Computed values

Task: estimate the r²SCAN+rVV10 result for K3Nb3O12B2 in P31m.
Answer: mass per unit volume 3.85 g cm⁻³, energy above the convex hull of competing phases 4 meV/atom and cohesive energy 6.28 eV atom⁻¹

Task: estimate the r²SCAN+rVV10 result for Pt8Pr2B in Amm2.
Answer: mass per unit volume 15.94 g cm⁻³, energy above the convex hull of competing phases -6 meV/atom and electronic density of states at the Fermi level N(E_F) 0.36 per eV per atom

Q: What does optB86b-vdW give for BeHCO in P-3m1?
A: The mass per unit volume is 1.99 g cm⁻³ and the energy above the convex hull of competing phases is 126 meV/atom.

When Mo2N (I41/amd) is measured, the density is 9.3 g/cm³ (β, tetragonal).
Q: What does r²SCAN give for tetragonal dimolybdenum nitride?
A: The mass per unit volume is 9.54 g cm⁻³, the energy above the convex hull of competing phases is 44 meV/atom, the cohesive energy is 5.67 eV atom⁻¹ and the electronic density of states at the Fermi level N(E_F) is 0.67 per eV per atom.

Q: What does PBEsol give for SnCdMgLi in F-43m?
A: The mass per unit volume is 5.34 g cm⁻³ and the electronic density of states at the Fermi level N(E_F) is 0.25 per eV per atom.

Measurements on Be5B (phase not stated) find a density of 2.1 g/cm³.
Q: What does r²SCAN give for Be5B in P63/mmc?
A: The mass per unit volume is 2.04 g cm⁻³, the energy above the convex hull of competing phases is 178 meV/atom, the cohesive energy is 4.05 eV atom⁻¹ and the electronic density of states at the Fermi level N(E_F) is 0.21 per eV per atom.

Q: What does r²SCAN give for ThOs in Pm-3m?
A: The mass per unit volume is 15.49 g cm⁻³, the energy above the convex hull of competing phases is 208 meV/atom, the cohesive energy is 7.14 eV atom⁻¹ and the electronic density of states at the Fermi level N(E_F) is 0.31 per eV per atom.

Q: What does r²SCAN+rVV10 give for HgCdAsBr in Pmma?
A: The mass per unit volume is 6.38 g cm⁻³, the energy above the convex hull of competing phases is 27 meV/atom and the cohesive energy is 2.07 eV atom⁻¹.

Q: What does r²SCAN give for CaPa2N4 in P2/m?
A: The mass per unit volume is 7.45 g cm⁻³, the energy above the convex hull of competing phases is 206 meV/atom and the cohesive energy is 6.47 eV atom⁻¹.

Task: estimate the r²SCAN+rVV10 result for ZrHfAsBr2 in P3m1.
Answer: mass per unit volume 6.90 g cm⁻³, energy above the convex hull of competing phases 78 meV/atom, cohesive energy 5.04 eV atom⁻¹ and electronic density of states at the Fermi level N(E_F) 0.32 per eV per atom

Q: What does r²SCAN give for Ru2ThB2C in I4/mmm?
A: The mass per unit volume is 10.09 g cm⁻³, the energy above the convex hull of competing phases is 101 meV/atom, the cohesive energy is 6.86 eV atom⁻¹ and the electronic density of states at the Fermi level N(E_F) is 0.69 per eV per atom.

Q: What does r²SCAN+rVV10 give for silver tetrachloroaluminate in Pc?
A: The mass per unit volume is 2.94 g cm⁻³, the energy above the convex hull of competing phases is 8 meV/atom and the cohesive energy is 3.48 eV atom⁻¹.

Task: estimate the rev-vdW-DF2 result for SrBi3O4Br3 in I4mm.
Answer: mass per unit volume 7.38 g cm⁻³ and energy above the convex hull of competing phases 35 meV/atom

Task: estimate the r²SCAN result for B2 ZrPd in Pm-3m.
Answer: mass per unit volume 8.82 g cm⁻³, energy above the convex hull of competing phases 104 meV/atom, cohesive energy 5.46 eV atom⁻¹ and electronic density of states at the Fermi level N(E_F) 1.09 per eV per atom

Task: estimate the r²SCAN result for C14 Ru2Sc.
Answer: mass per unit volume 8.48 g cm⁻³, energy above the convex hull of competing phases -32 meV/atom, cohesive energy 5.94 eV atom⁻¹ and electronic density of states at the Fermi level N(E_F) 1.01 per eV per atom

Task: estimate the r²SCAN+rVV10 result for Zn2Sr2I in P63/mmc.
Answer: mass per unit volume 4.69 g cm⁻³ and cohesive energy 2.54 eV atom⁻¹